First-principles data

| Formula | Space group | Functional | Result |
|---|---|---|---|
| TlInTiF6 | Cm, no. 8 | r2SCAN+U | electrons per atom (filled shells, In 5p) 0.5; band centre from the valence band top (filled shells, In 5p) -4.04 eV; electrons per atom (filled shells, Ti 3d) 1.7; band centre from the valence band top (filled shells, Ti 3d) -5.24 eV; electrons per atom (filled shells, F 2p) 5.5; band centre from the valence band top (filled shells, F 2p) -4.09 eV |
| CoPt2Zn | Pmmm, no. 47 | r²SCAN | magnetic moment 0.62 μB per atom |
| CrPd6Ga | P4/mmm | r²SCAN | electrons per atom (filled shells, Cr 3d) 4.8; band centre from the Fermi level (filled shells, Cr 3d) -1.87 eV; electrons per atom (filled shells, Pd 4d) 9.3; band centre from the Fermi level (filled shells, Pd 4d) -2.81 eV; electrons per atom (filled shells, Ga 4s) 1.2; band centre from the Fermi level (filled shells, Ga 4s) -6.50 eV |
| K2CaZr(C2O4)4·8H2O | I-4 | r2SCAN+rVV10 | elastic constant (C16) -2.9 GPa |